Calculations on the 2H Cu₃Al martensite (100) surface (8.3 Å film) with r2SCAN yield an average nearest-neighbor distance ⟨dNN⟩ of 2.530 Å, a film thickness measured between the outermost atomic centers of 6.423 Å and a closest atom–atom distance of 2.523 Å.
Calculations on a sheet of indium monoselenide (R3m) (1 layer) with PBE+D3(BJ) yield an average nearest-neighbor distance ⟨dNN⟩ of 2.656 Å, a z_max − z_min of the atomic positions of 5.385 Å and a lattice constant a of 4.013 Å.
Calculations on the dicopper oxide (111) surface (Pn3̄m) (5.0 Å film) with PBE yield an average nearest-neighbor distance ⟨dNN⟩ of 1.849 Å, a film thickness measured between the outermost atomic centers of 4.011 Å and a closest atom–atom distance of 1.826 Å.
Calculations on the (100) surface of Cu2As (P4/nmm) (3.8 Å film) with r2SCAN yield an average nearest-neighbor distance ⟨dNN⟩ of 2.418 Å, a film thickness measured between the outermost atomic centers of 2.443 Å and a closest atom–atom distance of 2.413 Å.
With PBEsol, we obtain for a (100) slab of Ta-W compound TaW (Cmmm) (8.0 Å film) an average nearest-neighbor distance ⟨dNN⟩ of 2.667 Å, a film thickness measured between the outermost atomic centers of 6.241 Å and a closest atom–atom distance of 2.608 Å.
With r2SCAN, we obtain for the fluorite-type barium chloride (111) surface (16.7 Å film) an average nearest-neighbor distance ⟨dNN⟩ of 3.164 Å, a film thickness measured between the outermost atomic centers of 14.88 Å and a closest atom–atom distance of 3.150 Å.
With PBEsol, we obtain for the ordered Hf₀.₅Zr₀.₅C (112̄0) surface (R3̄m) (4.9 Å film) an average nearest-neighbor distance ⟨dNN⟩ of 2.254 Å, a film thickness measured between the outermost atomic centers of 3.175 Å and a closest atom–atom distance of 2.225 Å.
With PBEsol, we obtain for the ordered W₀.₅Mo₀.₅ (010) surface (Cmme) (8.9 Å film) an average nearest-neighbor distance ⟨dNN⟩ of 2.657 Å, a film thickness measured between the outermost atomic centers of 6.547 Å and a closest atom–atom distance of 2.645 Å.
Calculations on a sheet of ScBiSb₂Te₆ (Pm) (2 layers) with PBE+D3(BJ) yield an average nearest-neighbor distance ⟨dNN⟩ of 2.956 Å, a z_max − z_min of the atomic positions of 17.49 Å and an average spacing between adjacent layers of 10.12 Å.
With PBE, we obtain for the ordered Sc₀.₂₅Ga₀.₂₅Al₀.₅N (110) surface (P4mm) (4.3 Å film) an average nearest-neighbor distance ⟨dNN⟩ of 2.024 Å, a film thickness measured between the outermost atomic centers of 2.270 Å and a closest atom–atom distance of 1.956 Å.
Calculations on the tetragonal Ba-122 (100) surface (5.9 Å film) with PBEsol (remark: doubtful) yield an average nearest-neighbor distance ⟨dNN⟩ of 2.416 Å, a film thickness measured between the outermost atomic centers of 4.361 Å and a closest atom–atom distance of 2.174 Å.
With PBE, we obtain for a (100) slab of nadorite (PbSbO₂Cl) (5.7 Å film) an average nearest-neighbor distance ⟨dNN⟩ of 2.260 Å, a film thickness measured between the outermost atomic centers of 6.881 Å and a closest atom–atom distance of 1.979 Å.
Calculations on the (100) surface of Zr6CN5 (C2/m) (14.7 Å film) with PBE yield an average nearest-neighbor distance ⟨dNN⟩ of 2.248 Å, a film thickness measured between the outermost atomic centers of 12.88 Å and a closest atom–atom distance of 2.175 Å.
With PBEsol, we obtain for the PtNiGeSi (110) surface (P4mm) (7.0 Å film) an average nearest-neighbor distance ⟨dNN⟩ of 2.413 Å, a film thickness measured between the outermost atomic centers of 4.801 Å and a closest atom–atom distance of 2.361 Å.
With PBEsol, we obtain for a (11-20) film of yttrium orthoaluminate (about 8 Å thick (on the ordered crystal's own axes), with Se for the outermost O) an average nearest-neighbor distance ⟨dNN⟩ of 2.010 Å, a z_max − z_min of the atomic positions of 8.833 Å and a first-neighbor distance from a substitutional site to the film's host atoms of 2.422 Å.
With PBE+D3(BJ), we obtain for a sheet of hafnium nitride bromide (Pmmn) (2 layers) an average nearest-neighbor distance ⟨dNN⟩ of 2.327 Å, a z_max − z_min of the atomic positions of 14.52 Å and an average spacing between adjacent layers of 8.636 Å.